Computed values

Within DFT (r2SCAN), a neutral Ga-on-Al antisite defect (Ga_Al) in Zr2Pd2Cu2GaAl [P-4m2] (32-atom cell) is found to have an average outward displacement of the defect's nearest neighbors of 0.039 Å and a largest displacement of a host atom of 0.042 Å.
Within hybrid DFT (HSE06), a neutral Se-on-S antisite defect (Se_S) (site 2 of 2) in Zn8S4Se3Te [Pmm2] (32-atom cell) is found to have an average outward displacement of the defect's nearest neighbors of 0.086 Å and a largest displacement of a host atom of 0.099 Å.
A neutral Sn-on-Zr antisite defect (Sn_Zr) (13-fold site) in Zr2Ni3Sn2 [R3m] (28-atom cell) was studied in DFT (r2SCAN), where its average outward displacement of the defect's nearest neighbors equals -0.013 Å and its largest displacement of a host atom equals 0.153 Å.
Within DFT (r2SCAN), a neutral Ga-on-Rh antisite defect (Ga_Rh) in LiRh4GaO8 [F-43m] (56-atom cell) is found to have an average outward displacement of the defect's nearest neighbors of -0.048 Å and a largest displacement of a host atom of 0.065 Å.
Within DFT (r2SCAN), a neutral Ge-site vacancy (V_Ge) (site 2 of 8) in Ge4Si [Cm] (50-atom cell) is found to have an average outward displacement of the defect's nearest neighbors of -0.282 Å and a largest displacement of a host atom of 0.365 Å.
Within DFT (r2SCAN), a neutral P vacancy (site 2 of 4) in Cu4GaP10 [R3m] (30-atom cell) is found to have an average outward displacement of the defect's nearest neighbors of 0.003 Å and a largest displacement of a host atom of 0.557 Å.
Within DFT (r2SCAN), a neutral Ag-on-Zr antisite defect (Ag_Zr) in ZrAg3S4 [P-43m] (32-atom cell) is found to have an average outward displacement of the defect's nearest neighbors of 0.037 Å and a largest displacement of a host atom of 0.087 Å.
A neutral O-site vacancy (V_O) (site 1 of 7) in CaCrP2O7 [P-1] (44-atom cell) was studied in DFT (r2SCAN) (remark: not the ground state), where its average outward displacement of the defect's nearest neighbors equals -0.336 Å and its largest displacement of a host atom equals 0.422 Å.
Within DFT (r2SCAN), a neutral Ga-on-Mg antisite (13-fold site) in Mg4GaSn3 [P4/mmm] (32-atom cell) is found to have an average outward displacement of the defect's nearest neighbors of -0.024 Å and a largest displacement of a host atom of 0.126 Å.
Within DFT-PBEsol, a neutral Te-on-Cd antisite (site 4 of 4) in CdZnTe2 [R3m] (48-atom cell) is found to have an average outward displacement of the defect's nearest neighbors of 0.158 Å and a largest displacement of a host atom of 0.515 Å.
Within DFT (r2SCAN), a neutral S-site vacancy (V_S) (site 3 of 3) in CdZn5S3Se3 [R3] (24-atom cell) is found to have an average outward displacement of the defect's nearest neighbors of -0.235 Å and a largest displacement of a host atom of 0.976 Å.
A neutral K-site vacancy (V_K) (12-fold site) in K3BiAs6Se12 [P-3] (44-atom cell) was studied in DFT (r2SCAN), where its average outward displacement of the defect's nearest neighbors equals 0.020 Å and its largest displacement of a host atom equals 0.124 Å.